Computed values

AM05 gives As substituting for Si in Ge7Si (space group R3) (1/4 substitution) (remark: doubtful) a D(E) averaged from about 0.4 eV below to about 0.4 eV above EF of 0.239 states/eV per atom.
PET-OMat-S (machine-learned potential) gives LiPd (space group P-6m2) a formation energy from the elements of -0.44 eV atom⁻¹.
PBE+rVV10L predicts that B2Te5 (space group I4/m) has a calculated widest DOS gap near the Fermi level EF of 0.837 eV and a calculated energy gap between occupied and unoccupied states of 0.837 eV.
HSE06@PBE gives a sheet of InTeI (space group P21/c) (1 layer) an electron affinity (EA) of 4.22 eV.